Simulation summary

DFT-r2SCAN predicts that HgCd2S2Se (Imm2) has a D_calc of 5.870 g/cm^3, a mean nearest-neighbor separation of 2.574 Å, a unit cell dimension a of 4.238 Å, a cell length b of 4.240 Å, a lattice constant c of 17.90 Å and a Hg-site bond length averaged over the 4 nearest neighbours of 2.621 Å.

DFT-HSE06 predicts that Be2Zn3Se3Te2 (R3m) has a calculated minimum vertical band gap of 1.777 eV.

PBEsol+D3(BJ) predicts that K2Mg3GeP4 (C222) has an average volume per atom of 22 Å³/atom.

PET-OMat-S (machine-learned potential) gives VNbP2 (P-3m1) a bulk modulus B0 of 158 GPa.

AM05 gives LaScPt2Zn (I-4m2) (+3% isotropic strain within the (001) plane) an average volume per atom of 21 Å³/atom.

DFT-HSE06 gives Sr3BeN2O (P4/mmm) a conduction-band effective mass of 0.32 m₀.

PET-OMAD-S (machine-learned potential) gives GaAl2Sb3 (P3m1) an average volume per atom of 29 Å³/atom.

PET-OMAD-S (machine-learned potential) gives Y2S2Se (Immm) (remark: without LO-TO splitting) a highest optical phonon frequency at Γ of 302 cm⁻¹.